DFT results

| Compound | System | Theory | Result |
|---|---|---|---|
| α-cristobalite SiO2(101) with 4.9 single silanols per nm² | reaction B-O-H* + TiCl4 → B-O-TiCl3* + HCl (next cycle's ligand exchange; following O-H* + BCl3 → O-BCl2* + HCl and then O-BCl2* + H2O → O-BCl(OH)* + HCl and then O-BCl(OH)* + H2O → O-B(OH)2* + HCl; the grafted B is bonded to one O of the surface), 1.63 nm² cell | r2SCAN+rVV10 | newly formed Ti–O bond distance in the final state 1.80 Å |
| hydroxylated hexagonal La2O3(0001), with 10.0 OH per nm² | reaction O-H* + TiCl4 → O-TiCl3* + HCl (first ligand exchange), 1.20 nm² cell | r2SCAN+rVV10 | new Ti-O bond length in the product 1.66 Å |